Calculated properties

1. Sm(OH)2Cl [Pnma, no. 62], 300 K: DFT-r2SCAN lattice contribution to the thermal conductivity parallel to a 1.8 W/(m K), b-axis lattice thermal conductivity 7.8 W/(m K)
2. CrVMoO7 [P-1, no. 2], 600 K: r²SCAN+U κL 1.9 W/(m K), isotopically pure lattice thermal conductivity 1.9 W/(m K), κL at 100 nm grain size 1.8 W/(m K), lattice thermal diffusivity 0.73 mm²/s, heat-capacity-weighted anharmonic phonon linewidth as a percentage of frequency 4.1
3. manganese iron cyclotetraphosphate [C2/c, no. 15], 300 K: r²SCAN+U lattice contribution to the thermal conductivity parallel to a 1.2 W/(m K)
4. MgMnP2O7 [C2], at 300 K: r²SCAN+U κL 1.7 W/(m K), isotopically pure lattice thermal conductivity 1.7 W/(m K), κL at 100 nm grain size 1.7 W/(m K), lattice thermal diffusivity 0.70 mm²/s
5. Mg3Si9B36C [R3m, no. 160], 300 K: DFT-r2SCAN lattice contribution to the thermal conductivity parallel to a 2.5 W/(m K), b-axis lattice thermal conductivity 2.5 W/(m K), lattice thermal conductivity κl in the c direction 1.9 W/(m K)
6. monoclinic libethenite (dicopper hydroxide phosphate), 300 K: DFT-r2SCAN lattice contribution to the thermal conductivity parallel to a 1.2 W/(m K), lattice thermal conductivity κl in the c direction 1.3 W/(m K)
7. KNiAl2(PO4)3·2H2O [C2/c, no. 15], 300 K: r²SCAN+U lattice contribution to the thermal conductivity parallel to a 1.8 W/(m K), b-axis lattice thermal conductivity 1.6 W/(m K)
8. Ta3Sb(PO4)6 [R3, no. 146], 300 K: DFT-r2SCAN lattice contribution to the thermal conductivity parallel to a 1.0 W/(m K), b-axis lattice thermal conductivity 1.0 W/(m K), lattice thermal conductivity κl in the c direction 1.1 W/(m K)
9. MgFeP4O12 [C2/c, no. 15], 600 K: r²SCAN+U lattice contribution to the thermal conductivity parallel to a 1.4 W/(m K), b-axis lattice thermal conductivity 1.9 W/(m K), lattice thermal conductivity κl in the c direction 1.5 W/(m K)
10. BaMo2O2(P2O7)2 [P2_1/c, no. 14], 300 K: r²SCAN+U lattice contribution to the thermal conductivity parallel to a 1.8 W/(m K), b-axis lattice thermal conductivity 1.3 W/(m K), lattice thermal conductivity κl in the c direction 1.2 W/(m K)
11. palladous nitrate [P2_1/c, no. 14], 300 K: r²SCAN+rVV10 κL 3.2 W/(m K), isotopically pure lattice thermal conductivity 3.2 W/(m K), κL at 100 nm grain size 2.6 W/(m K), lattice thermal diffusivity 1.5 mm²/s, heat-capacity-weighted anharmonic phonon linewidth as a percentage of frequency 1.8
12. Ba2(C3O3N3)(OCN) [P-1, no. 2], 300 K: DFT-r2SCAN κL 1.1 W/(m K), isotopically pure lattice thermal conductivity 1.1 W/(m K), heat-capacity-weighted anharmonic phonon linewidth as a percentage of frequency 3.5
13. Sr2(SO3)(SO4) [Cm, no. 8], 300 K: DFT-r2SCAN lattice contribution to the thermal conductivity parallel to a 1.9 W/(m K), lattice thermal conductivity κl in the c direction 2.6 W/(m K)
14. Lu2(CN2)3 [R-3c], at 300 K: DFT-r2SCAN lattice thermal conductivity κl in the c direction 7.4 W/(m K)
15. NbP4O12 [C2/c, no. 15], 600 K: DFT-r2SCAN lattice contribution to the thermal conductivity parallel to a 2.0 W/(m K), b-axis lattice thermal conductivity 1.4 W/(m K), lattice thermal conductivity κl in the c direction 1.3 W/(m K)
16. Fe2(C2O4)(HPO4)2·2H2O [P-1, no. 2], 300 K: r²SCAN+U+rVV10 lattice contribution to the thermal conductivity parallel to a 3.0 W/(m K), b-axis lattice thermal conductivity 3.0 W/(m K), lattice thermal conductivity κl in the c direction 3.3 W/(m K)